coincidence interface of Rh(111) with O-terminated α-quartz SiO2(0001), 13:4 coincidence cell, rotation angle 13.9°, SiO<sub>2</sub> strained by -1.5% and -1.5% | r2SCAN (remark: an idealized interface; the clean interface may be only metastable) | minimum Rh-O separation across the interface: 1.97 Å | minimum Rh-Si separation across the interface: 2.73 Å